Computed values

| crystal | symmetry | theory | theoretical band-gap energy reduced by the depth of the small hole polaron level [eV] |
|---|---|---|---|
| F3KSn | P-1, #2 | derived from HSE06, and from the study of self-trapping (r2SCAN+rVV10, with the carrier's self-interaction removed) | 2.27 |